PET-OMAD-S (machine-learned potential) gives hexagonal ordered Ta0.5Nb0.5N (space group #187) a shear modulus (Hill average) of 193.5 GPa, a Young's modulus (Hill average) of 479.6 GPa, an elastic constant C11 of 539.1 GPa, an elastic constant C12 of 177.5 GPa, an elastic constant C13 of 159.9 GPa and an elastic constant C33 of 695.8 GPa. PBE predicts that the CuAu-type BiNa(110) surface (4.9 Å film) has a density of states within about 0.2 eV of the Fermi level of 0.338 states/eV per atom. PBE gives the monoclinic ordered In0.75Ga0.25P0.5As0.5(010) surface (space group #8) (4.2 Å film) an ionization potential of 5.3 eV. PBE predicts that the rhombohedral ordered Sn0.2Ge0.8Se0.2Te0.8(11-20) surface (space group #160) (6.3 Å film) has an electron affinity of 4.2 eV.